Calculated properties

We ran r2SCAN meta-GGA on La2CdSi2 (P4/mbm, No. 127) and found that its nearest-neighbour spacing d(Si–Si) is 2.38 angstrom, its nearest-neighbour Cd–Si distance is 3.05 angstrom and its nearest-neighbour La–Si distance is 3.14 angstrom. We ran r²SCAN+rVV10 on MoSeS3Cl (P-1, No. 2) and found that its valence-band separation Ev1 − Ev2 is 0.15 eV. When Hf4Fe3Zn (P4/mmm, No. 123) is calculated with r2SCAN meta-GGA, the relative change in magnetic moment per unit volumetric strain, (dM/M)/(dV/V) is 2.90 and the bulk modulus (K) is 137 GPa. We ran r2SCAN meta-GGA on Mn2GaSe4 (Fd-3m, No. 227) and found that its dip position in the reflection spectrum is 670 nm and its R at the reflectance dip is 17 %.